DFT results

[LAK] tetragonal rutile VO₂, Lu at the vanadium position, site fraction 1/8 (remark: doubtful: it includes the strain energy of another functional's geometry): ΔE_sub = -1.68 eV
[r2SCAN] beta-Mn-type Al₂Mo₃C, Hg at the Al position, site fraction 1/8: ΔE_sub = 1.12 eV
[r2SCAN] Cu₂ScSi (Cmcm), Sn at the Si position, site fraction 1/8: ΔE_sub = 0.90 eV
[HSE06] AlSr₂BaO₄F (I4/mcm), Ca at the Sr position, site fraction 1/8: ΔE_sub = -0.07 eV